First-principles data

AuSn4(010) (Ccce) covered by AlB2(10-12) (P6/mmm) by r2SCAN+rVV10 => work of separation 1.45 J/m², shortest distance across 2.24 Å, contact potential 0.0157 eV